First-principles data

the surface dissociation step CHOH* + * → HCO* + H* on Si/Ti-terminated Ti5Si3(0001) was studied in r²SCAN+rVV10//rev-vdW-DF2 (remark: the same calculation in rev-vdW-DF2 missed its lab check; run without spin, with rev-vdW-DF2's change with spin added; the program warned about an electronic state), where its transition-state energy relative to the adsorbed reactant equals 0.68 eV.